Q: What does r2SCAN give for the (100) face of Pd7B4 (palladium boride) in C2/c (slab: large)?
A: The adsorption energy of CO calculated with the r²SCAN functional is -1.24 eV.